DFT results

We ran DFT (r2SCAN) on rhombohedral SnNaSb (R3̄m, rhombohedral) and found that its formation energy from the elements is -0.33 eV/atom.
We ran r2SCAN+rVV10 on tetragonal AlFeTl₂O₄ (I4̄, tetragonal) and found that its formation energy from the elements is -1.79 eV/atom.